- Fe_4 on the (101) face of α-cristobalite SiO2, single silanol number 4.9 OH/nm²: r2SCAN+rVV10 (remark: this method missed its lab check; reactions weren't searched for, so a lower one may exist) ΔE (surface-bond-breaking vs lowest-energy intact configuration) -1.81 eV
- cluster of 2 Nb atoms on a MoTe2 monolayer: r2SCAN+rVV10 (remark: this method missed its lab check; reactions weren't searched for, so a lower one may exist) ΔE (surface-bond-breaking vs lowest-energy intact configuration) -4.29 eV